Computed values

According to rev-vdW-DF2, CH3NH* → CH3* + NH* on Al-terminated Ni2Al3(10-11) has a C–N distance in the transition state, breaking bond of 2.14 Å, an imaginary frequency of the transition state (magnitude, rigid slab) of 554 cm⁻¹, a net charge on the adsorbate at the saddle point (Bader partitioning) of -1.43 e and an E_ZPE(TS) − E_ZPE(IS) of -0.17 eV.

According to rev-vdW-DF2, the reaction iPr-amd* → CH3CH(CH3)NCCH3* + CH3CH(CH3)N* on Al/Cu-terminated η2-CuAl(001) (axes b < c < a) (iPr-amd: N,N'-diisopropylacetamidinate) has a C–N distance in the transition state, breaking bond of 1.95 Å, an imaginary frequency of the transition state (magnitude, rigid slab) of 278 cm⁻¹, a net charge on the adsorbate at the saddle point (Bader partitioning) of -1.99 e and an E_ZPE(TS) − E_ZPE(IS) of -0.11 eV.